Simulation summary

| formula | space group | method | mean atomic volume [Å3/atom] |
|---|---|---|---|
| TiCu5Au4 | #12 | DFT-r2SCAN | 14 |
| ordered K2PtTe1.5Se0.5 | #8 | DFT-r2SCAN | 31 |
| ordered In0.2Al0.8P0.4Sb0.6 | #8 | DFT-HSE06 | 26 |
| Ba2YInAg2S2Se4 | #12 | MACE-MPA-0 (machine-learned potential) | 26 |
| Sn2ZnO3 | #59 | r2SCAN+D3(BJ) | 17 |
| Pd10AgAu | #123 | EAM (force field) | 15 |
| ordered Mg0.5Zn0.5O | #156 | DFT-r2SCAN | 12 |
| TiSb3P | #6 | DFT-PBEsol | 23 |